First-principles data

SnPtS3Se (Ima2) by PBE (remark: doubtful: it includes the strain energy of another functional's geometry) → formation enthalpy -0.3 eV/atom
Ba4Zr3SnO12 (Im-3m) by LDA → formation enthalpy -3.4 eV/atom
ordered Hf0.5Zr0.5N (P4/mmm) by PBEsol → formation enthalpy -1.9 eV/atom
ordered Sn0.1Si0.4Ge0.5 (I-4m2) by SevenNet-0 (machine-learned potential) → formation enthalpy 0.0 eV/atom
GaAl3N4 (P3m1) by PET-OMat-S+D3(BJ) (machine-learned potential) → formation enthalpy -1.3 eV/atom
ordered AlAs0.5Sb0.5 (P3m1) by PBE+D3(BJ) (remark: doubtful: it includes the strain energy of another functional's geometry) → formation enthalpy -0.2 eV/atom
ordered AlAs0.5P0.5 (P-4m2) by r2SCAN → formation enthalpy -0.7 eV/atom
Au5Sn (R32) by PET-MAD-S 1.6 (machine-learned potential) → formation enthalpy 0.0 eV/atom [experiment: formation enthalpy -34.8 kJ/mol, or -0.0601 eV/atom (ζ′, hcp)]
B3Al2Sb5 (C2) by r2SCAN → formation enthalpy 0.2 eV/atom
ordered GaTe0.5Se0.5 (R3m) by r2SCAN (remark: doubtful: it includes the strain energy of another functional's geometry) → formation enthalpy -0.5 eV/atom
RuNiGeSi (Pm) by PBE → formation enthalpy -0.4 eV/atom
ordered Zr0.5Ti1.5VN3 (Pmm2) by MACE-MPA-0 (machine-learned potential) → formation enthalpy -1.5 eV/atom
lutetium orthotantalate (P-4m2) by PBEsol → formation enthalpy -3.3 eV/atom
ordered Si2.5Ge0.5P4 (Pm) by LDA (remark: doubtful: it includes the strain energy of another functional's geometry) → formation enthalpy 0.1 eV/atom
Co3NiSn4 (R3) by PET-OMat-S (machine-learned potential) → formation enthalpy 0.0 eV/atom
GaGe2BiSe5 (P3m1) by rev-vdW-DF2 → formation enthalpy -0.3 eV/atom